Simulation summary

Q: What does binary-encounter-Bethe (BEB) theory on Hartree-Fock orbitals with an ωB97M-V threshold give for gaseous GaMe2(SH) (name: dimethyl(sulfanyl)gallium) (remark: not checked against measurements)?
A: The electron-impact ionization rate coefficient (Maxwellian electrons, kT = 2 eV) is 3.8e-16 m³/s, the electron-impact ionization rate coefficient (Maxwellian electrons, kT = 3 eV) is 3e-15 m³/s, the electron-impact ionization rate coefficient (Maxwellian electrons, kT = 5 eV) is 1.9e-14 m³/s and the electron-impact ionization rate coefficient (Maxwellian electrons, kT = 10 eV) is 9.4e-14 m³/s.

Q: What does ωB97M-V/SMD//B3LYP-D4 give for the third transition state of H3PO4 attack on the silicon nitride model cluster Si(OH)3-NHSiF3 in aqueous solution (Si–N cleavage pathway) (3 further explicit waters, etchant at 1 mol/L, associative path; at this point: H transfer)?
A: The Si-N Wiberg bond order (bond to the leaving group) is 0.48, the intrinsic atomic orbital charge on the central Si is 1.86 e and the intrinsic atomic orbital charge on the leaving N is -1.10 e.

Task: estimate the HISS result for an interstitial O2 molecule in amorphous InGaZnO4 (cooled at 3 K/ps) (mean over sites beside voids) (remark: a learned potential made the glass; not checked against measurements, and a related check on crystals missed).
Answer: transition level below conduction band (0/-2) 0.98 eV, transition level below conduction band (0/-1) 1.10 eV and transition level below conduction band (-1/-2) 0.86 eV

Q: What does ωB97M-V//PBE0-D3(BJ) give for the gas-phase reaction TiCl3(iPr-amd) → TiCl3 + iPr-amd (iPr-amd: N,N'-diisopropylacetamidinato) (remark: not checked against measurements; unsure, as CCSD(T) disagrees)?
A: The bond dissociation enthalpy at 298 K is 325.6 kJ/mol, the Gibbs energy of reaction at 298 K and 1 bar is 265 kJ/mol, the Gibbs energy of reaction at 500 K and 1 bar is 223 kJ/mol and the Gibbs energy of reaction at 700 K and 1 bar is 182 kJ/mol.

Q: What does r2SCAN meta-GGA give for an interstitial C solute at the asymmetric Σ75 CSL boundary (3 -4 0)/(2 -11 10) (misorientation angle 52.2°) in CsCl-structure NiAl (position 14 in the MLIP stability order of 108 sites (most stable = 1), coverage of 0.81 solute atoms per nm²) (remark: not checked against measurements; may depend on the cell's size)?
A: The segregation energy from its most stable site in bulk NiAl (negative if bound) is -1.62 eV.

Q: What does RPBE//rev-vdW-DF2 give for the reaction SiCl2I* → SiCl2* + I* on Si-terminated NbSi2(10-12) (remark: not checked against measurements)?
A: The reaction energy (each species adsorbed separately) is -0.48 eV.

Task: estimate the DD-r2SCAN + one-dimensional multiphonon theory with HSE06 coupling result for Pd_{Zn} in zinc(II) oxide (μ_tot(q = +1) = 3 μB, μ_tot(q = 0) = 2 μB) (remark: from an extrapolated curve; other routes probably dominate; such values missed their lab check badly, and real capture can be far faster).
Answer: direct multiphonon capture cross-section at 300 K (electron capture at charge +1) 4.4e-20 cm²

Task: estimate the RPBE on r2SCAN+rVV10 geometries result for a short-circuited thin-film capacitor of (001)-oriented P4mm PbTiO3 contacted by the SrO planes of two SrRuO3(001) electrodes (tFE = 21 cation layers, TiO2-terminated, cubic perovskite SrRuO3 strained to the FE lattice, sharp interfaces, single domain) (remark: the same calculation in HSE06 missed its lab check; sensitive to spin; carriers spilled into the film in r2SCAN+rVV10, so barriers and fields reflect a pinned band edge, not the interface).
Answer: electron barrier (interface that the polarization points away from) 1.30 eV, electron barrier (interface that the polarization points toward) -0.22 eV, hole barrier (interface that the polarization points away from) 0.38 eV and hole barrier (interface that the polarization points toward) 1.90 eV